Computed values

Crystal	Case	Functional	Smallest distance between an phosphorus atom and any molybdenum atom [Å]	net atomic charge of the P solute from Bader analysis [e]	Additional expansion perpendicular to the boundary plane vs. the clean boundary [Å]
P at the symmetric Σ5 (310)[001] tilt GB in Mo (bcc)	interstitial impurity, 1.27 impurity atoms per nm²	r²SCAN	2.36	-1.28	0.13